Calculated properties

crystal & symmetry & case & method & result \\
\hline
Sc$_3$AlB$_2$N$_6$ & Cm & - & DFT (LDA) & ΔE$_f$ -1.6 eV per atom \\
Ba2YTaF12 & C222 & -1% uniaxial strain along [010] & DFT (PBEsol) & unit cell dimension a 7.716 Å; lattice parameter b 11.27 Å; length of lattice vector c 5.630 Å; density ρ 5.239 g/cm^3; mean nearest-neighbour (NN) spacing 2.134 Å; shortest Ba–neighbor distance in the first coordination shell 2.609 Å \\
aluminum oxychloride & Pmmn & - & PBE+D3(BJ) & lowest q = 0 optical phonon frequency ν$_{opt}$ (minus sign if imaginary) 121.7 cm^-1; average ε$_∞$ 3.066; mean long-wavelength refractive index 1.751 \\
Pb$_4$S$_2$SeTe & Pm & - & optB88-vdW & ΔE$_f$ -0.6 eV per atom \\
Li$_4$Br$_3$Cl & Pm$\bar{3}$m & - & DFT (r2SCAN) & theoretical bandgap energy 6.1 eV \\
Al$_2$GaP$_2$As & P3m1 & - & PBE+D3(BJ) & ΔE$_f$ -0.5 eV per atom \\
Ga$_4$Al$_4$NP$_7$ & Cm & shear strain of +3.6% between the [001] and [010] directions & HSE06@PBE & theoretical lowest direct band-gap energy E$_{dir}$ 0.954 eV \\
antimony pentoxide & P2$_1$/c & biaxial ε$_∥$ = +1.6%, (100) plane & DFT (r2SCAN) & CBM effective mass 0.24 m_0 \\